We ran r2SCAN on NbMo<sub>2</sub> (space group P-3m1) and found that its formation energy from the elements is -0.09 eV per atom.

We ran PBE on FePt<sub>2</sub>Mn (space group Pmmm) (remark: not the ground state; doubtful: it includes the strain energy of another functional's geometry) and found that its formation energy from the elements is -0.25 eV per atom.

We ran PBEsol on Co3TeO6 (space group R3) (remark: not the ground state) and found that its formation energy from the elements is -0.80 eV per atom.

When NbP (space group F-43m) is calculated with PBEsol, the formation energy from the elements is -0.02 eV per atom.

Experimentally, BaTiO3 (P4mm) has a formation enthalpy of -1647 kJ/mol (298 K). We ran r2SCAN on cubic BaTiO<sub>3</sub> (starting from the Pm-3m structure) and found that its formation energy from the elements is -3.40 eV per atom.

We ran r2SCAN+rVV10 on orthorhombic FeB<sub>4</sub> (remark: doubtful: it includes the strain energy of another functional's geometry) and found that its formation energy from the elements is -0.10 eV per atom.

We ran PBE on ordered CoNiGe<sub>0.5</sub>Si<sub>1.5</sub> (space group Pm) and found that its formation energy from the elements is -0.39 eV per atom.

When TaPtAs<sub>2</sub>Br<sub>2</sub> (space group Pm) is calculated with MS2 (remark: doubtful: it includes the strain energy of another functional's geometry), the formation energy from the elements is -0.29 eV per atom.